Computed values

* Ga4Ge3SiSe4 in P-3m1: r²SCAN+D4 with independent particles and HSE06's gap, at long wavelengths long-wavelength birefringence in the independent-particle approximation 0.011, static refractive index in the independent-particle approximation 2.94
* WMo<sub>2</sub>O<sub>6</sub> in P-31m: r²SCAN+U with independent particles and r²SCAN+U's gap, at long wavelengths long-wavelength birefringence in the independent-particle approximation 0.076, static refractive index in the independent-particle approximation 2.84
* RbKTe<sub>2</sub> in Pbam: r²SCAN+rVV10 with independent particles and HSE06's gap, at long wavelengths long-wavelength birefringence in the independent-particle approximation 0.640, static refractive index in the independent-particle approximation 2.38
* KIn<sub>3</sub>Se<sub>3</sub> in Pnnm: r²SCAN with independent particles and HSE06's gap, at long wavelengths long-wavelength birefringence in the independent-particle approximation 0.198, static refractive index in the independent-particle approximation 2.92
* Ca<sub>2</sub>FeOsO<sub>6</sub> in P2<sub>1</sub>/m: r²SCAN+U with independent particles and r²SCAN+U's gap, at long wavelengths long-wavelength birefringence in the independent-particle approximation 0.106, static refractive index in the independent-particle approximation 2.62
* Cs<sub>3</sub>Ti<sub>2</sub>S<sub>2</sub>Br<sub>7</sub> in Cmcm: r²SCAN with independent particles and HSE06's gap, at long wavelengths long-wavelength birefringence in the independent-particle approximation 0.214, static refractive index in the independent-particle approximation 2.07
* CuO in P6222: r²SCAN+U with independent particles and r²SCAN+U's gap, at long wavelengths long-wavelength birefringence in the independent-particle approximation 0.350, static refractive index in the independent-particle approximation 2.77; vs lab value: CuO (C2/c): refractive index 2.63 (at 589 nm, 298 K); CuO (tenorite, C2/c): size of the birefringence 0.54 (single crystal)
* Ba<sub>4</sub>Zr<sub>3</sub>TeO<sub>12</sub> in Im-3m: r²SCAN with independent particles and HSE06's gap, at long wavelengths long-wavelength birefringence in the independent-particle approximation 0.000, static refractive index in the independent-particle approximation 2.17
* Pb<sub>4</sub>La<sub>2</sub>O<sub>7</sub> in P-1: r²SCAN with independent particles and HSE06's gap, at long wavelengths long-wavelength birefringence in the independent-particle approximation 0.052, static refractive index in the independent-particle approximation 2.17
* Cd<sub>2</sub>TiNbO<sub>6</sub> in R-3: r²SCAN with independent particles and HSE06's gap, at long wavelengths long-wavelength birefringence in the independent-particle approximation 0.035, static refractive index in the independent-particle approximation 2.15
* Cd<sub>2</sub>TaNbO<sub>6</sub> in P3: r²SCAN with independent particles and HSE06's gap, at long wavelengths long-wavelength birefringence in the independent-particle approximation 0.062, static refractive index in the independent-particle approximation 2.09
* Tl4MgNb2O8 in P-31m: r²SCAN with independent particles and HSE06's gap, at long wavelengths long-wavelength birefringence in the independent-particle approximation 0.006, static refractive index in the independent-particle approximation 2.08
* Ga2Te5 in I4/m: an independent-particle absorption spectrum (r²SCAN+rVV10, shifted to HSE06's gap) long-wavelength birefringence in the independent-particle approximation 0.740, spread in the absorption edge across light polarizations 0.40 eV, static refractive index in the independent-particle approximation 3.63, ε<sub>∞</sub> (IPA) 13.20, photovoltaic efficiency limit for an absorber thickness of 50 nm 16.3 %, computed absorption onset relative to the band gap 0.10 eV
* LiMg11HgAu5Al6O24 in P-1: r²SCAN with independent particles and HSE06's gap, at long wavelengths long-wavelength birefringence in the independent-particle approximation 0.259, static refractive index in the independent-particle approximation 2.23
* Hf<sub>8</sub>O<sub>15</sub> in P1: r²SCAN with independent particles and G0W0's gap, at long wavelengths long-wavelength birefringence in the independent-particle approximation 0.088, static refractive index in the independent-particle approximation 2.17
* Ba<sub>4</sub>SrSn<sub>5</sub>O<sub>15</sub> in P4/mmm: r²SCAN+rVV10 with independent particles and HSE06's gap, at long wavelengths long-wavelength birefringence in the independent-particle approximation 0.000, static refractive index in the independent-particle approximation 1.98
* Ga<sub>8</sub>Ge<sub>2</sub>As<sub>8</sub>H<sub>9</sub>Cl<sub>8</sub>F in P3m1: r²SCAN with independent particles and HSE06's gap, at long wavelengths long-wavelength birefringence in the independent-particle approximation 0.459, static refractive index in the independent-particle approximation 2.33
* Be<sub>4</sub>Si<sub>11</sub>H<sub>21</sub> in P-1: r²SCAN with independent particles and HSE06's gap, at long wavelengths long-wavelength birefringence in the independent-particle approximation 0.406
* NbMoO4 in I41md: r²SCAN+U with independent particles and r²SCAN+U's gap, at long wavelengths long-wavelength birefringence in the independent-particle approximation 0.117, static refractive index in the independent-particle approximation 2.59
* hexagonal CuFeO<sub>2</sub>: r²SCAN+U with independent particles and r²SCAN+U's gap, at long wavelengths long-wavelength birefringence in the independent-particle approximation 0.131, static refractive index in the independent-particle approximation 2.83
* GaSe in I4/mcm: r²SCAN with independent particles and HSE06's gap, at long wavelengths long-wavelength birefringence in the independent-particle approximation 0.122, static refractive index in the independent-particle approximation 3.16; vs lab value: GaSe (phase not stated): size of the birefringence 0.35 (single crystal, approximate), refractive index 3 (at 514 nm)
* SrLaTaVO<sub>6</sub> in Pc: r²SCAN+U with independent particles and r²SCAN+U's gap, at long wavelengths long-wavelength birefringence in the independent-particle approximation 0.028, static refractive index in the independent-particle approximation 2.40
* Si13F42 in Pm: r²SCAN with independent particles and HSE06's gap, at long wavelengths long-wavelength birefringence in the independent-particle approximation 0.130, static refractive index in the independent-particle approximation 1.33
* Ga<sub>2</sub>As<sub>2</sub>H<sub>2</sub>ICl in Pm: r²SCAN with independent particles and HSE06's gap, at long wavelengths long-wavelength birefringence in the independent-particle approximation 0.221, static refractive index in the independent-particle approximation 2.40